We ran r2SCAN + SOC on In1 La1 Rh1 (P-62m, hexagonal) (r2SCAN structure) and found that its ballistic conductance per unit area across the (0001) plane is 0.502 ×10¹⁵ S/m², its ballistic conductance per unit area across the (10-10) plane is 0.333 ×10¹⁵ S/m², its ballistic conductance per unit area across the (11-20) plane is 0.338 ×10¹⁵ S/m² and its ballistic conductance per unit area across the (10-11) plane is 0.488 ×10¹⁵ S/m².
We ran B3LYP-D4/C-PCM on the aqueous cleavage of the Ge-Si bond of GeH2(SiH3)-SiH3 (a cluster model of SiGe) by water (helped by F⁻) (3 further explicit waters, etchant at 1 mol/L, direct path with no adduct) (remark: this method missed its lab check; rough, as its top isn't a saddle; ωB97M-V's barriers for Ge and SiGe are far above those from measured etch rates) and found that its free-energy increase ΔG at 25 °C between the two states identified by ωB97M-V as setting the barrier is 183.2 kJ mol⁻¹.